Simulation summary

1. Ti3B4 in Immm, #71: LAK (remark: not checked against measurements) ballistic conductance per unit area across the (111) plane 0.605 ×10¹⁵ S/m², mean ballistic G/A, averaged over all planes 0.528 ×10¹⁵ S/m²
2. interstitial O2 molecule in amorphous In-Ga-Zn oxide (In:Ga:Zn = 2:1:1), at a site beside a void where it rests at charge 0 as a triplet O2 molecule, with O bonded to In at 2.54 Å, In at 2.57 Å, and O bonded to no metal, Fermi level at the conduction band minimum, against O2 gas: DD-PBE0 (remark: a learned potential made the glass; not checked against measurements, and a related check on crystals missed; without dispersion; one site in one model) defect formation energy E^f[X^q] for q = 0 1.72 eV, defect formation energy E^f[X^q] for q = -1 0.42 eV
3. the gas-phase dissociative ionization e⁻ + GeH2(NHMe2) → GeH(NHMe2) + H⁺ + 2 e⁻: PBE0-D3(BJ)//ωB97X-D3(BJ) (remark: not checked against measurements) thermochemical threshold Eth(0 K) 16.55 eV
4. H-saturated Si(001)-(2×1) surface, reaction SnCl2(g) + H* → SnHCl2* (insertion in a surface bond) at a surface Si atom, 2.36 nm² cell: transition-state theory on HSE06-D3(BJ)//r2SCAN+rVV10 with a CCSD(T) cluster correction (remark: not checked against measurements) log10(k/s⁻¹) from the adsorbed state at 800 °C 5.5, log10(k/s⁻¹) from the adsorbed state at 1000 °C 6.7